compound & symmetry & system & expt. & method & computed VBM–CBM gap [eV] \\
\hline
Ba$_{2}$LaNbO$_{6}$ & P4/mmm, tetragonal & - & - & PBE & 0.00 \\
β-Si$_{3}$N$_{4}$ & - & ε_[0001] = +1.5%, uniaxial & unstrained Si3N4 (amorphous): band gap = 5.0 eV (approximate value) & HSE06@PBE & 5.45 \\
La$_{3}$YO$_{6}$ & P3m1, trigonal & - & - & PBEsol & 3.85 \\
Zn5S4Se & Cm & - & - & HSE06@PBE & 3.03 \\
cubic ZrO$_{2}$ & Fm$\bar{3}$m, cubic & - & band gap = 5.8 eV (cubic fluorite, indirect) & PBE & 3.34 \\
FeI$_{2}$ & C2/m, monoclinic & - & - & rVV10 & 0.00 \\
KYGa$_{2}$Sb$_{2}$ & Pmm2, orthorhombic & pressurized to 3 GPa & - & PBE & 0.00 \\
SbAlO3 & P4mm & at 2 GPa & - & LDA & 0.97 \\